## InAlP₂ [No. 115], Nb_Al center
r2SCAN results
remark: the spin is unsure
N_unpaired (q = +2): 0.0
N_unpaired (q = +1): 1
N_unpaired (q = 0): 2
N_unpaired (q = -1): 3
μ_Nb in the PAW sphere at defect charge state q = +1: 0.70 μ_B
μ_Nb in the PAW sphere at defect charge state q = 0: 1.27 μ_B